First-principles data

double perovskite La₂MgTiO₆ by DFT-r2SCAN → rms displacement of La along one axis at 0 K 3.4 pm, rms displacement of La along one axis at 300 K 7.3 pm
Ag2In2TeSe3 (C2) by DFT-r2SCAN → rms displacement of Se along one axis at 0 K 4.8 pm, rms displacement of Se along one axis at 300 K 14.2 pm, rms displacement of Ag along one axis at 0 K 5.7 pm, rms displacement of Ag along one axis at 300 K 20.3 pm, rms displacement of In along one axis at 0 K 4.4 pm, rms displacement of In along one axis at 300 K 13.6 pm